First-principles data

- Cu2S3Sn (space group No. 44), (010)-oriented surface, 5.7 Å thick: DFT (r2SCAN) EA 4.57 eV
- Al2GaN3, (010) surface slab, film thickness ~14 Å, {110}-oriented with respect to the parent cubic axes, In in place of the outermost Al: AM05 EA 3.58 eV